Within HISS+SOC, the (010) surface of Y5TiN6 [C2/m] (15.1 Å film) is found to have a workfunction of 2.88 eV. Within r2SCAN meta-GGA, the (0001) face of trigonal Mg$_6$Ir$_2$Ag [P-3m1] (8.5 Å film) is found to have a workfunction of 3.28 eV.